Computed values

We ran DFT-PBEsol on a substitutional chromium impurity at the silicon site (Cr_Si) in 4H-silicon carbide in P63mc, No. 186 (4H polytype, neutral defect on the hexagonal Si site with 2 unpaired electrons) (remark: from a small supercell, whose images affect the defect strongly) and found that its Cr–C interatomic distance (4 closest C neighbours) is 1.93 angstrom and its Cr–C bond-stretching force constant (4 nearest C neighbours) is 10.3 eV/Å².